amorphous In-Ga oxide (In:Ga = 2:1), Ga atom (bonded to 4 O; to 5 O without the defect; 2.36 Å from the defect) at an O vacancy (charge +2; the missing O was bonded to 1 In and 2 Ga; nearest metals Ga at 2.3 Å, Ga at 2.4 Å, In at 2.4 Å, Ga at 3.1 Å and Ga at 3.1 Å) / r²SCAN (remark: not checked against measurements; a learned potential made the glass; the structure isn't a minimum in HSE06; includes a lasting rearrangement of the glass; without the cell's charged background, about 0.2 eV higher per unit of positive charge; with the core hole its sign may differ) / initial-state Ga 1s binding-energy shift (relative to its element's mean in the defect-free film) 0.48 eV / initial-state Ga 1s binding-energy shift (relative to the same atom without the defect) 0.49 eV
monoclinic HfO2 (P21/c), vanadium (V, which isn't a vacancy) on Hf's site, net spin 1 μB at charge 0 and 2 μB at charge -1 / HSE (remark: the host also self-traps holes; from an extrapolated curve; such barriers missed their lab check, and real ones can be far lower) / classical capture barrier from the configuration-coordinate curves (hole capture at charge -1) 0.64 eV
orthorhombic Hf0.5Zr0.5O2(100) on amorphous SiO2, Hf atom (bonded to 7 O at 2.02 to 2.25 Å; 6.4 Å into the orthorhombic Hf0.5Zr0.5O2 from the interface) in a stack / HSE06 ΔSCF (remark: atoms' shifts narrowly missed their lab check; one small model of the interface; the alloy is an ordered stand-in; the frozen core made Hf's shifts 21% too large in test molecules) / core-level Hf 4f binding-energy shift (relative to the mean line inside the orthorhombic Hf0.5Zr0.5O2) -0.01 eV
the reaction 6 Pt(CH3)2(cod)(g) + 5 SiHCl3(g) → Pt6Si5(s) + 6 CH2CHCCH(g) + 12 C2H2(g) + 7 H2(g) + 12 CH3(g) + 15 HCl(g), cod: 1,5-cyclooctadiene / optB88-vdW//rev-vdW-DF2 (remark: this method missed its lab check, putting depositions too far uphill) / electronic reaction energy 68.58 eV / reaction free energy with each gas at 1 bar (200 °C) 31.32 eV / reaction free energy with each gas at 1 bar (300 °C) 24.74 eV / reaction free energy with each gas at 1 bar (400 °C) 18.14 eV
surface reaction CH3N(CH3)CH2CHN(CH3)CH3_ads → CH3N(CH3)CH2CN(CH3)CH3_ads + H_ads on single-crystal Co(0001) / optB88-vdW//rev-vdW-DF2 (remark: not checked against measurements) / reaction energy (each species adsorbed separately) -0.15 eV
Al5W (P6322), W vacancy / PBEsol + dilute-defect thermodynamics (remark: the same calculation in r2SCAN missed its lab check on diffusion in compounds) / effective (Arrhenius) formation energy at 300 °C (stoichiometric crystal) 2.10 eV / effective (Arrhenius) formation energy at 300 °C (0.2 at.% excess Al) 0.87 eV / effective (Arrhenius) formation energy at 300 °C (0.2 at.% excess W) 3.38 eV
bare TiN(100), MoF6 adsorbed on a full inhibitor layer of butanal (bound by butanal → C4H7O* + ½ H2; 5.6 per nm²), 1.78 nm² cell, gas at 10 Pa / transition-state theory on rev-vdW-DF2//r²SCAN+rVV10 (remark: not checked against measurements; it binds more strongly between the inhibitors; the adsorbed precursor is ionized, so this holds only at about one per cell; with estimated vibrations) / log10 of the equilibrium fractional coverage by the intact molecule, ignoring reactions (400 °C) -4.1
w-AlN:Sc with Sc at 41.7% of cation sites, (0001) film, εxx = εyy = -1%, single SQS cell (Al28Sc20N48) / r²SCAN (remark: not checked against measurements) / lattice constant a 3.274 Å / lattice constant c 5.080 Å
amorphous InGaZnO_x (In/Ga/Zn molar ratio 1/1/4), O atom (bonded to 1 In and 3 Zn; 3.88 Å from the defect) at interstitial H (charge +1; as a hydroxyl; nearest metals Ga at 2.5 Å, Zn at 2.5 Å, Zn at 2.6 Å, Zn at 2.7 Å and In at 2.8 Å) / r²SCAN (remark: such values missed their lab check; a learned potential made the glass) / quadrupole coupling C_Q of ¹⁷O 2.88 MHz / field-gradient asymmetry η 0.79
amorphous In-Ga-Zn oxide (In:Ga:Zn = 1:4:1), O atom (neighbours Ga at 1.82 Å (which has 4 O), Ga at 1.89 Å (4 O), In at 2.31 Å (4 O); 2.71 Å from the defect) at an O vacancy (charge +1; the missing O was bonded to 1 In and 2 Ga; nearest metals In at 1.2 Å, Ga at 2.6 Å, Ga at 3.1 Å, Ga at 3.3 Å and Zn at 3.4 Å) / HSE06 on r²SCAN geometries (remark: a learned potential made the glass; this form is never the stable one in HSE06) / net s spin on the atom (in its PAW sphere) 0.011 electrons / net p spin on the atom (in its PAW sphere) 0.056 electrons
NH3* → NH2* + H* on Mo(110) precovered with 1.8 CH2CHCH2/nm², surface cell area 1.12 nm² / harmonic transition-state theory on r²SCAN+rVV10//rev-vdW-DF2 (remark: the same calculation in rev-vdW-DF2 missed its lab check on clean surfaces' barriers) / log10 of the forward rate constant in s⁻¹ (200 °C) 7.0 / log10 of the forward rate constant in s⁻¹ (300 °C) 7.9 / log10 of the forward rate constant in s⁻¹ (400 °C) 8.6 / log10 of the backward rate constant in s⁻¹ (300 °C, per site at unit coverages) -1.9
amorphous Al2O3 with 7.2 F per nm², reaction Al(Me2amd)* + F* + H(Me2amd)(g) → Al(Me2amd)2* + HF(g) (Me2amd = N,N'-dimethylacetamidinate) at a top Al atom (originally bonded to 2 O and 2 F), 1.11 nm² cell / HSE06-D3(BJ)//r²SCAN+rVV10 (remark: not checked against measurements; crowded by its periodic images; one patch of a glass that a learned potential made; the surface is metastable, as it has a lower form) / reaction energy of the ligand's uptake 0.48 eV